Simulation summary

Within PBEsol, Ba₃SrV₂O₈ [Amm2] is found to have a formation energy from the elements of -2.83 eV atom⁻¹.
Within BLYP, Sr₄IrO₆ [R3̄c] (remark: doubtful: it includes the strain energy of another functional's geometry) is found to have a formation energy from the elements of -2.40 eV atom⁻¹.
Within PBEsol, AgZnInSe₃ [Cm] is found to have a formation energy from the elements of -0.45 eV atom⁻¹.
WRh₅ [P6̄2m] was studied in HSE06 (remark: doubtful: it includes the strain energy of another functional's geometry), where its formation energy from the elements equals -0.22 eV atom⁻¹.
BeZn₂TeSe₂ [Cm] was studied in mBEEF (remark: doubtful: it includes the strain energy of another functional's geometry), where its formation energy from the elements equals -0.64 eV atom⁻¹.
Within SevenNet-l3i5 (machine-learned potential), V₁₁Fe [Immm] is found to have a formation energy from the elements of -0.05 eV atom⁻¹.
Within optB86b-vdW, Ru₅Co₇ [P3m1] (remark: doubtful: it includes the strain energy of another functional's geometry) is found to have a formation energy from the elements of 0.12 eV atom⁻¹.
In₂AlGaNAs₃ [Aem2] was studied in PBEsol, where its formation energy from the elements equals -0.22 eV atom⁻¹.
Zr₄NiPd₃Bi₄ [Fmm2] was studied in vdW-DF2 (remark: doubtful: it includes the strain energy of another functional's geometry), where its formation energy from the elements equals -0.29 eV atom⁻¹.
Within r2SCAN+rVV10, HfCoSi₂ [Cmcm] is found to have a formation energy from the elements of -0.62 eV atom⁻¹.
Within PBEsol, InGeBr₃ [R3̄] is found to have a formation energy from the elements of -0.69 eV atom⁻¹.
RbNbCl₆ [R3̄] was studied in r²SCAN, where its formation energy from the elements equals -1.74 eV atom⁻¹.
IrAl₂ [P6̄2m] was studied in PET-OMAD-S (machine-learned potential), where its formation energy from the elements equals -0.76 eV atom⁻¹.
Sr4Ni4Sn2Si3Ge3 [Cm] was studied in LDA (remark: doubtful: it includes the strain energy of another functional's geometry), where its formation energy from the elements equals -0.57 eV atom⁻¹.
CoNi₅Al₉ [R3] was studied in PBEsol, where its formation energy from the elements equals -0.60 eV atom⁻¹.
BaSrPbS₄ [P2₁/m] was studied in PET-OMat-S (machine-learned potential), where its formation energy from the elements equals -1.20 eV atom⁻¹.
Within r²SCAN, MgPd₅Al₄ [P4/mmm] is found to have a formation energy from the elements of -0.88 eV atom⁻¹.
Within optPBE-vdW, Y₂Cr₂CSi₂ [C2/m] (remark: doubtful: it includes the strain energy of another functional's geometry) is found to have a formation energy from the elements of -0.59 eV atom⁻¹.
Within LDA, W3MoSi8 [Cmmm] (remark: doubtful: it includes the strain energy of another functional's geometry) is found to have a formation energy from the elements of -0.46 eV atom⁻¹.
Within PET-OMat-S+D3(BJ) (machine-learned potential), HfTiNiSi₂ [I4̄m2] is found to have a formation energy from the elements of -0.63 eV atom⁻¹.
potassium hexafluoroplatinate(V) [R3̄m] was studied in SevenNet-l3i5 (machine-learned potential), where its formation energy from the elements equals -1.80 eV atom⁻¹.
A 2D slab of Mo₄ReS₉Te [Cm] (1-layer) was studied in r2SCAN+D3(BJ), where its formation energy from the elements equals -0.77 eV atom⁻¹.
LaAg₃Sb₂ [P3̄m1] was studied in mBEEF (remark: doubtful: it includes the strain energy of another functional's geometry), where its formation energy from the elements equals -0.51 eV atom⁻¹.
Within r²SCAN, Na₃Li₂RuO₄ [C2] is found to have a formation energy from the elements of -1.57 eV atom⁻¹.
Within PBEsol, Sr₂RhPtN [P4/mmm] is found to have a formation energy from the elements of -0.58 eV atom⁻¹.
Y4AlSe2 [Cmcm] was studied in PBEsol, where its formation energy from the elements equals -1.18 eV atom⁻¹.
Within MACE-MPA-0 (machine-learned potential), ScMnSi [Pnma] is found to have a formation energy from the elements of -0.64 eV atom⁻¹.
BaPt₄Al₄ [I4/m] was studied in PET-MAD-S 1.6 (machine-learned potential), where its formation energy from the elements equals -1.06 eV atom⁻¹.
Within LAK, Sn₂As₂Te₅ [P3̄m1] (remark: doubtful: it includes the strain energy of another functional's geometry) is found to have a formation energy from the elements of 0.05 eV atom⁻¹.
Within r²SCAN, ZrNbO₄ [I4₁md] is found to have a formation energy from the elements of -3.21 eV atom⁻¹.
Within LDA, Zr₄PtGa [P4/mcc] (remark: doubtful: it includes the strain energy of another functional's geometry) is found to have a formation energy from the elements of -0.62 eV atom⁻¹.
NaAlPo₂ [I4/mcm] was studied in PET-MAD-S 1.6+D3(BJ) (machine-learned potential), where its formation energy from the elements equals -0.58 eV atom⁻¹.